Simulation summary

Zr2CSi (Pmc21), (010) surface, 15.1 Å film by DFT (PBEsol) => density of states within about 0.2 eV of the Fermi level 0.402 states/eV per atom
CrFeTe2 (Imm2), (010) surface, 5.7 Å film by AM05 => density of states within about 0.2 eV of the Fermi level 0.706 states/eV per atom, spin polarisation near the Fermi level 4.37 %, largest spin moment on one atom 4.214 μB
tetragonal tungsten disilicide (I4/mmm), (100) face, 4.8 Å thick by WC => density of states within about 0.2 eV of the Fermi level 0.864 states/eV per atom
Ru3Pt (Imm2), (100) surface, 8.1 Å film by r²SCAN+SOC => density of states within about 0.2 eV of the Fermi level 1.362 states/eV per atom